First-principles data

| Formula | Case | Functional | Remark | Result |
|---|---|---|---|---|
| H-covered Si(001)-2×1 | reaction SiHCl(g) + H* → SiH2Cl* (insertion in a surface bond) at a surface Si atom, 2.36 nm² cell | ωB97M-V//r2SCAN+rVV10 with a CCSD(T) cluster correction | not checked against measurements | reactant adsorption energy (negative if bound) -0.68 eV; reaction energy from separated reactants to product -2.33 eV |
| α-cristobalite SiO₂(101) with 4.9 single Si-OH groups per nm² | reaction O-Hf(NEtMe)3* + NH3 → O-Hf(NH2)(NEtMe)2* + HNEtMe (co-reactant's ligand exchange; following O-H* + Hf(NEtMe)4 → O-Hf(NEtMe)3* + HNEtMe; the grafted Hf is bonded to one O and one OH of the surface), 1.63 nm² supercell | RPBE//r2SCAN+rVV10 | not checked against measurements | reactant adsorption energy (negative if bound) -0.28 eV; reaction energy at the most stable site found, from separated reactants to separated products -0.64 eV |